Compound  Space group  System  Theory  Remark  Result
ordered Mg0.25Hg0.75S0.75Te0.25  P3m1  -  r²SCAN  -  formation energy -0.5 eV per atom
Cu2Au2In3Sn  Pmm2  -  r²SCAN  -  density of states within about 0.2 eV of the Fermi level 0.307 states/eV per atom
TaBAsO  P4/nmm  -  GGA-PBEsol  -  formation energy -0.3 eV per atom
BaLuP2O8  P-3m1  -  HSE03+SOC  -  density of states within about 0.4 eV of the Fermi level 0.695 states/eV per atom
La2SiO5  C2/c  +3% biaxial strain in the (001) plane, other dimensions held  PET-OMat-S (machine-learned potential)  -  energy relative to the unstrained cell 18.94 meV/atom; mean in-plane stress, positive in tension 5.826 GPa
Hf3VSe8  R-3m  -  rev-vdW-DF2+SOC  doubtful  net magnetic moment 0.1 μB per atom
Ni4S  I-42m  using the Pd4S cell parameters  GGA-PBEsol  -  density of states within about 0.4 eV of the Fermi level 1.533 states/eV per atom; spin polarisation near the Fermi level -47.31 %; largest spin moment on one atom 0.423 μB
columbium (Nb)  Im-3m  sheared by +1.8% between the [110] and [001] axes  EAM (force field)  -  energy relative to the unstrained cell 0.588 meV/atom; shear stress 0.578 GPa